Simulation summary

gaseous SnMe3(O2CH)⁻, doublet, rearranged, anion of: (formato)trimethyltin by ωB97X-D3(BJ) => shortest Sn-C distance 2.162 Å, shortest Sn-O distance 2.395 Å